When Na3Mn2CrTe6 (space group C2/m, #12) is calculated with r2SCAN+rVV10, the size of the Cr NMR quadrupolar coupling CQ is 1.67 MHz and the max. NQR freq. (Cr) is 0.837 MHz.
We ran r2SCAN+U+rVV10 on CdCl2-type MnCl2 and found that its size of the Cl NMR quadrupolar coupling CQ is 4.60 MHz and its max. NQR freq. (Cl) is 2.30 MHz.
We ran r²SCAN on TiTa2NbB4 (space group Pmm2, #25) and found that its size of the Nb NMR quadrupolar coupling CQ is 23.2 MHz and its max. NQR freq. (Nb) is 3.54 MHz.
We ran r²SCAN on BaSrGa2 (space group P4/mmm) and found that its size of the Sr NMR quadrupolar coupling CQ is 27.7 MHz, its max. NQR freq. (Sr) is 4.62 MHz, its Vzz at the Ga nucleus is -1.36 ×10²¹ V/m², its asymmetry parameter η of the Ga EFG tensor is 0.00, its size of the Ga NMR quadrupolar coupling CQ is 5.60 MHz and its max. NQR freq. (Ga) is 2.80 MHz.
When Ca2Pd4InAs3 (space group P-4m2, #115) is calculated with r²SCAN, the size of the In NMR quadrupolar coupling CQ is 204 MHz and the max. NQR freq. (In) is 34.0 MHz.
We ran r2SCAN+U on NaMnMoF6 (space group P-31c, #163) and found that its size of the Mn NMR quadrupolar coupling CQ is 25.1 MHz, its max. NQR freq. (Mn) is 7.54 MHz, its Vzz at the Mo nucleus is 2.97 ×10²¹ V/m², its asymmetry parameter η of the Mo EFG tensor is 0.00, its size of the Mo NMR quadrupolar coupling CQ is 1.58 MHz and its max. NQR freq. (Mo) is 0.474 MHz.
We ran r²SCAN on La2NiTiS5 (space group Cmc2_1, #36) and found that its size of the Ti NMR quadrupolar coupling CQ is 24.5 MHz and its max. NQR freq. (Ti) is 4.87 MHz.
When Zr4ZnSn (space group P4/mcc, #124) is calculated with r²SCAN, the size of the Zn NMR quadrupolar coupling CQ is 11.7 MHz, the max. NQR freq. (Zn) is 3.52 MHz, the Vzz at the Sn nucleus is 18.8 ×10²¹ V/m² and the asymmetry parameter η of the Sn EFG tensor is 0.00.
We ran r²SCAN on CuZnGa3 (space group P-1, #2) and found that its size of the Zn NMR quadrupolar coupling CQ is 11.8 MHz and its max. NQR freq. (Zn) is 3.45 MHz.
We ran r²SCAN on Cs3NaCa2F9 (space group P-3m1, #164) and found that its size of the Ca NMR quadrupolar coupling CQ is 0.219 MHz and its max. NQR freq. (Ca) is 0.047 MHz.
We ran r²SCAN on ScZrTi (space group Cmcm, #63) and found that its size of the Zr NMR quadrupolar coupling CQ is 9.25 MHz, its max. NQR freq. (Zr) is 2.47 MHz, its Vzz at the Ti nucleus is 1.97 ×10²¹ V/m², its asymmetry parameter η of the Ti EFG tensor is 0.04, its size of the Ti NMR quadrupolar coupling CQ is 11.8 MHz and its max. NQR freq. (Ti) is 2.53 MHz.
When ZrTi4Co (space group C2/m, #12) is calculated with r²SCAN, the size of the Co NMR quadrupolar coupling CQ is 15.6 MHz and the max. NQR freq. (Co) is 3.34 MHz.
We ran r²SCAN on VPdPt (space group Imm2, #44) and found that its size of the Pd NMR quadrupolar coupling CQ is 67.9 MHz and its max. NQR freq. (Pd) is 20.3 MHz.
We ran r²SCAN on NiAlAm3S7 (space group P6_3, #173) and found that its size of the Al NMR quadrupolar coupling CQ is 0.840 MHz and its max. NQR freq. (Al) is 0.252 MHz.
We ran r²SCAN on NaLi2LaAs2 (space group P-3m1, #164) and found that its size of the Li NMR quadrupolar coupling CQ is 0.059 MHz, its max. NQR freq. (Li) is 0.030 MHz, its Vzz at the La nucleus is 0.20 ×10²¹ V/m², its asymmetry parameter η of the La EFG tensor is 0.00, its size of the La NMR quadrupolar coupling CQ is 0.995 MHz and its max. NQR freq. (La) is 0.213 MHz.
When ordered Ba0.5Ca0.5AgP (space group P-3m1, #164) is calculated with r²SCAN, the size of the Ca NMR quadrupolar coupling CQ is 0.249 MHz, the max. NQR freq. (Ca) is 0.053 MHz, the Vzz at the Ag nucleus is 20.8 ×10²¹ V/m², the asymmetry parameter η of the Ag EFG tensor is 0.00, the Vzz at the P nucleus is -3.79 ×10²¹ V/m² and the asymmetry parameter η of the P EFG tensor is 0.00.